First-principles data

GFN1-xTB (tight binding) predicts that Ge5Si2Sn5 in Cm, #8 (+3.6% shear strain between [100] and [010]) has an E(ε) − E(0) of 2.936 meV/atom and a shearing stress (τ) of 0.961 GPa. PBE predicts that NbNiP in Pnma has a largest single-site spin moment (m_max) of 0.000 Bohr magnetons.